Compound; Space group; System; Method; Result
TaRh5Ga4; P4/mmm; (110) surface, 8.3 Å film; r2SCAN; E_vac − EF 4.76 eV
La₃Ru₂Sn₇; P2/m; substitutional In on the Sn site (site 3 of 4), substitution level 1/14; HSE06; density of states within about 0.4 eV of the Fermi energy 0.492 states/eV per atom
ZrNiCuAl; P6̄m2; -; EAM (force field); softest optical mode frequency at q = 0 (negative if unstable) 88.99 1/cm
Mg₅CuZn₄; P4/mmm; neutral Mg on the Zn site (14-fold site), 40-atom simulation cell, with respect to the elemental phases; r2SCAN; formation energy E_f 0.30 eV
Hf₂CrSi₂; P4/mbm; -; PBEsol; "unit-cell edge length a 6.416 Å; lattice constant c 3.802 Å; calculated density 9.869 g/cc; mean NN distance 2.497 Å; mean nearest-neighbour (NN) distance of hafnium for a coordination number of 15 2.993 Å"
Ca2PdZn4Si3; P-4m2; Sr substituting for Ca, 1 in 8; PBEsol; density of states within about 0.4 eV of the Fermi energy 0.319 states/eV per atom
AgBS₂; -; (001)-cut slab, ~9 Å thick, indexed on the ordered crystal's axes, outermost S replaced by O; PBEsol; ionization energy 6.20 eV
HfZr₂NbZn₈; Cm; neutral Zr vacancy (next to 1 Nb, 12 Zn and 3 Zr), 36 atoms/cell; vdW-DF3-opt1; density of states within about 0.4 eV of the Fermi energy 0.810 states/eV per atom
BaTiF₆(112̄0) surface; R3̄m; thickness t = 14.8 Å; vdW-DF3-opt2; calculated band gap 4.62 eV
Sc6In2O; Fm-3m; (111) surface, 15.4 Å film; r2SCAN; surface formation energy 1.30 J m-2
cubic Laves phase ScNi₂; -; substitutional Zn on the Ni site, x_Zn = 25%; SCAN; density of states within about 0.4 eV of the Fermi energy 0.624 states/eV per atom
BaCuN; P42/mmc; -; HSE06; "calculated largest spacing between adjacent energy levels near the Fermi level 0.279 eV; calculated E_gap (HOMO-LUMO) 0.279 eV"